Computed values

gaseous Co(CO)2(NO)(NH3), name: amminedicarbonyl(nitrosyl)cobalt by ωB97M-V//ωB97X-D3(BJ) (remark: not checked against measurements; spin-contaminated) → adiabatic electron affinity (AEA) with the anion as a loose complex of fragments 0.85 eV
gaseous FeH, name: iron monohydride by ωB97M-V//ωB97X-D3(BJ) → adiabatic electron affinity (AEA) 0.69 eV
gaseous In(allyl)Me2, name: (allyl)dimethylindium by ωB97M-V//ωB97X-D3(BJ) (remark: not checked against measurements) → adiabatic electron affinity (AEA) 0.46 eV, vertical detachment energy (VDE) of the anion 1.18 eV
gaseous ScH(OiPr), name: hydrido(isopropoxo)scandium by ωB97M-V//ωB97X-D3(BJ) (remark: not checked against measurements) → adiabatic electron affinity (AEA) 0.63 eV
gaseous VCpF, name: (cyclopentadienyl)fluorovanadium by CCSD(T)//ωB97X-D3(BJ) (remark: not checked against measurements; a ground state's spin is unsure; the ion is at best metastable; a dipole-bound anion wouldn't show in this basis) → adiabatic electron affinity (AEA) -0.08 eV
gaseous Hf(SH), name: (sulfanyl)hafnium by B2GP-PLYP-D3(BJ)//ωB97X-D3(BJ) (remark: not checked against measurements; spin-contaminated; the neutral has a lower form; this method's vertical and adiabatic electronic energies are in an impossible order, so at least one is poor) → electron affinity (adiabatic, anion rearranged) 2.83 eV
gaseous SiF3(hmds), name: (bis(trimethylsilyl)amino)trifluorosilane by r2SCAN-D4//ωB97X-D3(BJ) (remark: not checked against measurements; the ion is at best metastable; a dipole-bound anion wouldn't show in this basis) → adiabatic electron affinity (AEA) -0.61 eV
gaseous Mo(CO)5(PH3), name: pentacarbonyl(phosphine)molybdenum by ωB97M-V//ωB97X-D3(BJ) (remark: not checked against measurements) → adiabatic electron affinity (AEA) with the anion as a loose complex of fragments 0.51 eV, vertical electron detachment energy of the weakly bound anionic fragment complex 1.92 eV
gaseous Cu(acac)(thf), name: (acetylacetonato)(tetrahydrofuran)copper by B2GP-PLYP-D3(BJ)//ωB97X-D3(BJ) (remark: not checked against measurements; the ion is at best metastable; a dipole-bound anion wouldn't show in this basis) → adiabatic electron affinity (AEA) with the anion as a loose complex of fragments -0.32 eV
gaseous NbF4(OiPr), name: tetrafluoro(isopropoxo)niobium by B2GP-PLYP-D3(BJ)//ωB97X-D3(BJ) (remark: not checked against measurements) → adiabatic electron affinity (AEA) 1.41 eV, vertical detachment energy (VDE) of the anion 2.03 eV
gaseous C2F5CH2OH, name: 2,2,3,3,3-pentafluoro-1-propanol by CCSD(T)//ωB97X-D3(BJ) (remark: not checked against measurements) → adiabatic electron affinity (AEA) with the anion as a loose complex of fragments 0.21 eV, vertical electron detachment energy of the weakly bound anionic fragment complex 4.71 eV
gaseous Cu(NH3), name: amminecopper by ωB97M-V//ωB97X-D3(BJ) (remark: not checked against measurements) → adiabatic electron affinity (AEA) with the anion as a loose complex of fragments 0.81 eV, vertical electron detachment energy of the weakly bound anionic fragment complex 1.33 eV
gaseous TaCl5(NCMe), name: (acetonitrile)pentachlorotantalum by ωB97M-V//ωB97X-D3(BJ) (remark: not checked against measurements; the ion may have a lower form) → adiabatic electron affinity (AEA) 2.25 eV
gaseous CuCl(NCMe), name: (acetonitrile)chlorocopper by B2GP-PLYP-D3(BJ)//ωB97X-D3(BJ) (remark: not checked against measurements; the ion may have a lower form) → electron affinity (adiabatic, anion rearranged) 0.36 eV
gaseous Ni(CO)3(PMe3), name: tricarbonyl(trimethylphosphine)nickel by B2GP-PLYP-D3(BJ)//ωB97X-D3(BJ) (remark: not checked against measurements; the double hybrid and the other functionals disagree; spin-contaminated; the ion is at best metastable; a dipole-bound anion wouldn't show in this basis) → adiabatic electron affinity (AEA) with the anion as a loose complex of fragments -0.83 eV
gaseous MnCp(SMe2), name: (cyclopentadienyl)(dimethyl sulfide)manganese by ωB97M-V//ωB97X-D3(BJ) (remark: not checked against measurements) → adiabatic electron affinity (AEA) with the anion as a loose complex of fragments 0.67 eV
gaseous Ir(vtms), name: (vinyltrimethylsilane)iridium by ωB97M-V//ωB97X-D3(BJ) (remark: not checked against measurements) → adiabatic electron affinity (AEA) 0.75 eV
gaseous BCl2(NiPr2), name: dichloro(diisopropylamino)borane by r2SCAN-D4//ωB97X-D3(BJ) (remark: not checked against measurements; the ion is at best metastable; a dipole-bound anion wouldn't show in this basis) → adiabatic electron affinity (AEA) -0.33 eV
gaseous CrO2, name: chromium dioxide by r2SCAN-D4//ωB97X-D3(BJ) → adiabatic electron affinity (AEA) 2.51 eV
gaseous MgCp(NH3), name: ammine(cyclopentadienyl)magnesium by ωB97M-V//ωB97X-D3(BJ) (remark: not checked against measurements) → adiabatic electron affinity (AEA) with the anion as a loose complex of fragments 0.89 eV
gaseous La(OH)(OEt), name: ethoxo(hydroxo)lanthanum by ωB97M-V//ωB97X-D3(BJ) (remark: not checked against measurements) → adiabatic electron affinity (AEA) 0.59 eV
gaseous CoCl2(NCMe), name: (acetonitrile)dichlorocobalt by r2SCAN-D4//ωB97X-D3(BJ) (remark: not checked against measurements; the ion may have a lower form) → adiabatic electron affinity (AEA) with the anion as a loose complex of fragments 2.06 eV